[r2SCAN meta-GGA] Bi4Sb2Te9, Ti_Sb in a sheet, 1 of 4 replaced: total magnetic moment per cell = 1 μB, maximum local spin moment = 0.845 μB